crystal & space group & functional & result \\
\hline
intermetallic Mg$_2$Pd$_3$Ga$_9$ & C2/c & r2SCAN meta-GGA & mean Bader effective charge Q$_B$ of Mg 1.59 e; mean Bader effective charge Q$_B$ of Pd -1.08 e; mean Bader effective charge Q$_B$ of Ga 0.01 e \\
AlLa$_5$Si$_2$O$_{13}$ & Pm & r2SCAN meta-GGA & mean Bader effective charge Q$_B$ of La 2.21 e; mean Bader effective charge Q$_B$ of Al 2.54 e; mean Bader effective charge Q$_B$ of Si 3.30 e; mean Bader effective charge Q$_B$ of O -1.55 e \\
Mg4Rh2Ag & R-3m & r2SCAN meta-GGA & mean Bader effective charge Q$_B$ of Mg 1.51 e; mean Bader effective charge Q$_B$ of Rh -2.56 e; mean Bader effective charge Q$_B$ of Ag -0.92 e \\
Zr4In5Ga2 & P2/m & r2SCAN meta-GGA & mean Bader effective charge Q$_B$ of Zr 1.10 e; mean Bader effective charge Q$_B$ of In -0.54 e; mean Bader effective charge Q$_B$ of Ga -0.86 e \\
ordered Cs$_{0.5}$K$_{0.5}$Cl$_3$ & P2/m & r²SCAN+rVV10 & mean Bader effective charge Q$_B$ of Cs 0.88 e; mean Bader effective charge Q$_B$ of K 0.89 e; mean Bader effective charge Q$_B$ of Cl -0.30 e \\
ZrTi$_4$N$_2$ (zirconium titanium nitride) & R$\bar{3}$m & r2SCAN meta-GGA & mean Bader effective charge Q$_B$ of Zr -0.13 e; mean Bader effective charge Q$_B$ of Ti 1.01 e; mean Bader effective charge Q$_B$ of N -1.95 e \\
KAgPtF6 & P-31c & r2SCAN meta-GGA & mean Bader effective charge Q$_B$ of K 0.91 e; mean Bader effective charge Q$_B$ of Ag 0.86 e; mean Bader effective charge Q$_B$ of Pt 1.99 e; mean Bader effective charge Q$_B$ of F -0.63 e \\
intermetallic BaIrSn$_5$ & P4/mmm & r2SCAN meta-GGA & mean Bader effective charge Q$_B$ of Ba 1.11 e; mean Bader effective charge Q$_B$ of Ir -1.24 e; mean Bader effective charge Q$_B$ of Sn 0.02 e \\
intermetallic Sc$_3$PtGa$_2$Al$_3$ & P$\bar{6}$2m & r2SCAN meta-GGA & mean Bader effective charge Q$_B$ of Sc 1.53 e; mean Bader effective charge Q$_B$ of Pt -4.04 e; mean Bader effective charge Q$_B$ of Ga -2.37 e; mean Bader effective charge Q$_B$ of Al 1.39 e \\
intermetallic Ti$_3$CrNi$_{12}$ & P4/mmm & r2SCAN meta-GGA & mean Bader effective charge Q$_B$ of Ti 1.45 e; mean Bader effective charge Q$_B$ of Cr 0.85 e; mean Bader effective charge Q$_B$ of Ni -0.43 e \\
CaLa4Al5 & P4/mmm & r2SCAN meta-GGA & mean Bader effective charge Q$_B$ of Ca 1.26 e; mean Bader effective charge Q$_B$ of La 1.10 e; mean Bader effective charge Q$_B$ of Al -1.13 e \\
intermetallic Co$_2$Ni$_{13}$ & P$\bar{1}$ & r2SCAN meta-GGA & mean Bader effective charge Q$_B$ of Co 0.19 e; mean Bader effective charge Q$_B$ of Ni -0.03 e \\
InNiIO$_6$ & P4$_2$nm & r2SCAN meta-GGA & mean Bader effective charge Q$_B$ of Ni 1.39 e; mean Bader effective charge Q$_B$ of In 2.07 e; mean Bader effective charge Q$_B$ of I 3.63 e; mean Bader effective charge Q$_B$ of O -1.18 e \\
Zr3Ga & Pm-3m & r2SCAN meta-GGA & mean Bader effective charge Q$_B$ of Zr 0.52 e; mean Bader effective charge Q$_B$ of Ga -1.56 e \\
intermetallic IrAl$_2$ & Cmcm & r2SCAN meta-GGA & mean Bader effective charge Q$_B$ of Ir -4.01 e; mean Bader effective charge Q$_B$ of Al 2.00 e \\
BaCu$_3$Se$_3$ (barium copper selenide) & Pm$\bar{3}$n & r2SCAN meta-GGA & mean Bader effective charge Q$_B$ of Ba 1.54 e; mean Bader effective charge Q$_B$ of Cu 0.32 e; mean Bader effective charge Q$_B$ of Se -0.83 e \\
C22H30MgN4O12 & P-1 & r²SCAN+rVV10 & mean Bader effective charge Q$_B$ of N -1.35 e; mean Bader effective charge Q$_B$ of H 0.28 e; mean Bader effective charge Q$_B$ of Mg 1.79 e; mean Bader effective charge Q$_B$ of C 0.49 e; mean Bader effective charge Q$_B$ of O -1.29 e \\
ZrV$_2$Ni$_4$As$_4$ (zirconium vanadium nickel arsenide) & Pm & r2SCAN meta-GGA & mean Bader effective charge Q$_B$ of Zr 1.66 e; mean Bader effective charge Q$_B$ of V 1.13 e; mean Bader effective charge Q$_B$ of Ni -0.17 e; mean Bader effective charge Q$_B$ of As -0.81 e \\
C2H4AlCl4Cu & Pna21 & r²SCAN+rVV10 & mean Bader effective charge Q$_B$ of Cu 0.68 e; mean Bader effective charge Q$_B$ of Al 2.46 e; mean Bader effective charge Q$_B$ of C -0.17 e; mean Bader effective charge Q$_B$ of H 0.09 e; mean Bader effective charge Q$_B$ of Cl -0.79 e \\
cubic pyrochlore calcium pyroniobate & - & r2SCAN meta-GGA & mean Bader effective charge Q$_B$ of Ca 1.61 e; mean Bader effective charge Q$_B$ of Nb 2.93 e; mean Bader effective charge Q$_B$ of O -1.30 e \\
Ba7Ir(BO3)6 & R-3 & r2SCAN meta-GGA & mean Bader effective charge Q$_B$ of Ba 1.63 e; mean Bader effective charge Q$_B$ of Ir 1.81 e; mean Bader effective charge Q$_B$ of B 2.39 e; mean Bader effective charge Q$_B$ of O -1.53 e \\
NaPb2GaI6 & R3 & r²SCAN+rVV10 & mean Bader effective charge Q$_B$ of Na 0.86 e; mean Bader effective charge Q$_B$ of Pb 1.03 e; mean Bader effective charge Q$_B$ of Ga 0.57 e; mean Bader effective charge Q$_B$ of I -0.58 e \\
intermetallic V$_4$Mo$_3$Ru & Pmmm & r2SCAN meta-GGA & mean Bader effective charge Q$_B$ of V 0.77 e; mean Bader effective charge Q$_B$ of Mo -0.58 e; mean Bader effective charge Q$_B$ of Ru -1.34 e \\
CH$_4$O$_7$P$_2$Pu & P$\bar{1}$ & r²SCAN+rVV10 & mean Bader effective charge Q$_B$ of Pu 2.69 e; mean Bader effective charge Q$_B$ of H 0.36 e; mean Bader effective charge Q$_B$ of C -1.36 e; mean Bader effective charge Q$_B$ of P 3.70 e; mean Bader effective charge Q$_B$ of O -1.45 e \\
YCuS$_2$ (yttrium copper sulfide) & P2$_1$2$_1$2$_1$ & r2SCAN meta-GGA & mean Bader effective charge Q$_B$ of Y 2.00 e; mean Bader effective charge Q$_B$ of Cu 0.50 e; mean Bader effective charge Q$_B$ of S -1.25 e \\
Ti3S4 & P63/m & r2SCAN meta-GGA & mean Bader effective charge Q$_B$ of Ti 1.62 e; mean Bader effective charge Q$_B$ of S -1.22 e \\
AuSn$_3$Se$_2$ (gold tin selenide) & I4/mmm & r²SCAN+rVV10 & mean Bader effective charge Q$_B$ of Au -0.81 e; mean Bader effective charge Q$_B$ of Sn 0.86 e; mean Bader effective charge Q$_B$ of Se -0.89 e \\
Sc6Ag5Zn & Cmmm & r2SCAN meta-GGA & mean Bader effective charge Q$_B$ of Sc 1.53 e; mean Bader effective charge Q$_B$ of Ag -1.57 e; mean Bader effective charge Q$_B$ of Zn -1.34 e \\
Mg2Au4Zn3 & C2/m & r2SCAN meta-GGA & mean Bader effective charge Q$_B$ of Mg 1.63 e; mean Bader effective charge Q$_B$ of Au -1.04 e; mean Bader effective charge Q$_B$ of Zn 0.30 e \\
intermetallic Tb$_5$Tl$_3$ & I4/mcm & r2SCAN meta-GGA & mean Bader effective charge Q$_B$ of Tb 1.24 e; mean Bader effective charge Q$_B$ of Tl -2.06 e \\
K$_3$YPu$_2$S$_6$ (potassium yttrium plutonium sulfide) & C2/m & r²SCAN+rVV10 & mean Bader effective charge Q$_B$ of K 0.80 e; mean Bader effective charge Q$_B$ of Y 2.03 e; mean Bader effective charge Q$_B$ of Pu 1.83 e; mean Bader effective charge Q$_B$ of S -1.35 e \\
intermetallic WPdPt$_{14}$ & P4/mmm & r2SCAN meta-GGA & mean Bader effective charge Q$_B$ of W 1.48 e; mean Bader effective charge Q$_B$ of Pd 0.18 e; mean Bader effective charge Q$_B$ of Pt -0.12 e \\